DFT results

Cs$_{4}$MoWO$_{4}$S$_{4}$ (#5) by HSE06 => average bond length from Mo to its 2 closest atoms 1.732 Å, average bond length from W to its 2 closest atoms 1.750 Å
Cs2MoO2S2 (C2/c) by HSE06 => average bond length from Mo to its 2 closest atoms 1.732 Å